First-principles data

r2SCAN predicts that La6Al2Ge (space group P-62m) has a magnetic moment per atom of 0.44 μB per atom.
r2SCAN+rVV10 gives PdGeTe3 (space group C2/m) a number of 4d electrons per palladium atom in filled states of 9.2, a palladium 4d band centre (filled states only, valence band top at zero) of -2.88 eV, a number of 4s electrons per germanium atom in filled states of 1.4, a germanium 4s band centre (filled states only, valence band top at zero) of -9.57 eV, a number of 4p electrons per germanium atom in filled states of 2.5 and a number of 5s electrons per tellurium atom in filled states of 1.8.
r2SCAN predicts that NbRhIrIn (space group I-4m2) has a ⟨ε_2^inter⟩ (800–2500 nm) of 31.
HSE06 predicts that Ni2PaRuO8 (space group Cmmm) has a theoretical E_gap of 0.06 eV.
r2SCAN gives In2Ga8Al (space group P4/mmm) a N_5s(E_F) of In in states/(eV·In atom) of 0.13, a N_5p(E_F) of In in states/(eV·In atom) of 0.30, a N_4s(E_F) of Ga in states/(eV·Ga atom) of 0.079, a N_4p(E_F) of Ga in states/(eV·Ga atom) of 0.31 and a N_3p(E_F) of Al in states/(eV·Al atom) of 0.22.
HSE06 predicts that AuRu(PO4)2 (space group P-1) has a theoretical E_gap of 1.82 eV.
r2SCAN gives CuPdIrS4 (space group Imma) a shortest Cu–S bond length of 2.30 Å, a shortest Ir–S bond length of 2.37 Å and a shortest Pd–S bond length of 2.40 Å.
HSE06 gives Ba9Nb10O30 (space group P-1) a theoretical E_gap of 0.00 eV.
r2SCAN gives RbSr(CO3)F (space group P-6m2) a number of 2p electrons per fluorine atom in filled states of 5.8 and a fluorine 2p band centre (filled states only, valence band top at zero) of -2.81 eV.
r2SCAN+U gives Cu3Co3Te2O12 (space group I213) a magnetic moment per atom of 0.15 μB per atom.
r2SCAN+rVV10 predicts that MgZrSb2 (space group P-3m1) has a N_4d(E_F) of Zr in states/(eV·Zr atom) of 0.72, a N_5s(E_F) of Sb in states/(eV·Sb atom) of 0.010 and a N_5p(E_F) of Sb in states/(eV·Sb atom) of 0.22.
r2SCAN+U shifted to the HSE06 gap predicts that DyFe2PaO8 (space group I-4m2) (remark: 4f levels left out) has a theoretical onset energy in excess of the band gap E_g of 0.31 eV, an energy at which direct absorption first reaches 10 per micrometre of 2.00 eV, a direct optical absorption coefficient α at λ = 589 nm of 18 per μm and an ideal solar cell efficiency for a 0.5 μm thick absorber with direct absorption only of 21.1 %.
r2SCAN gives Co3Ir (space group I4/mmm) a magnetic moment per atom of 1.71 μB per atom.
r2SCAN+rVV10 gives La4YTe5 (space group I4/m) a resistivity × MFP, worst axis of 17.5 ×10⁻¹⁶ Ω m².
r2SCAN predicts that Mg3Rh2Ga4 (space group C2/m) has a shortest Rh–Ga bond length of 2.56 Å, a shortest Mg–Rh bond length of 2.64 Å and a shortest Mg–Ga bond length of 2.75 Å.
r2SCAN predicts that MgAgAs (space group F-43m) has a single-crystal elastic constant C11 of 97.0 GPa, a single-crystal elastic constant C12 of 52.2 GPa and a single-crystal elastic constant C44 of 30.3 GPa.
r2SCAN gives LaFeGa2 (space group Cmmm) an average atomic basin volume of lanthanum from Bader analysis of 23.4 Å³, an average atomic basin volume of iron from Bader analysis of 16.2 Å³ and an average atomic basin volume of gallium from Bader analysis of 22.2 Å³.
r2SCAN + SOC predicts that C9H13N3O (space group P-1) has a spin splitting of the valence band of 0.00 meV, an α (VB spin splitting) of 0.00 eV Å, a spin splitting Δ_CB of 0.00 meV and a coefficient α of the linear-in-k spin splitting in the conduction band of 0.00 eV Å.
r2SCAN predicts that Ti3Ta2Nb2 (space group C2/m) has a N_3d(E_F) of Ti in states/(eV·Ti atom) of 1.57, a N_5d(E_F) of Ta in states/(eV·Ta atom) of 1.15 and a N_4d(E_F) of Nb in states/(eV·Nb atom) of 1.10.
r2SCAN gives Pd3V2S8 (space group Pbam) a number of 4d electrons per palladium atom in filled states of 8.7, a palladium 4d band centre (filled states only, valence band top at zero) of -3.39 eV, a number of 3d electrons per vanadium atom in filled states of 3.8, a vanadium 3d band centre (filled states only, valence band top at zero) of -2.53 eV, a number of 3p electrons per sulfur atom in filled states of 4.4 and a sulfur 3p band centre (filled states only, valence band top at zero) of -3.19 eV.
r2SCAN predicts that Y6Cu2Ag (space group Immm) has an ε_1 at 633 nm of -6.4 and an ε_2 at 633 nm of 16.
r2SCAN gives Ba3Pt2Zn3 (space group Cmcm) a D(E_F) with spin-orbit interaction of 0.59 per eV per atom.
r2SCAN gives NbNi4Ga (space group C2/m) a density of states at the Fermi energy of 0.67 per eV per atom.
r2SCAN predicts that Zr2CrFe3 (space group P63/mmc) has an EFG V_zz (Zr) of -1.97 ×10²¹ V/m², a Zr quadrupolar asymmetry parameter η_Q of 0.00, a modulus of the zirconium nuclear quadrupole coupling e²Qq/h of 8.40 MHz, a highest pure quadrupole resonance frequency of zirconium of 2.52 MHz, an EFG V_zz (Cr) of -2.13 ×10²¹ V/m² and a Cr quadrupolar asymmetry parameter η_Q of 0.00.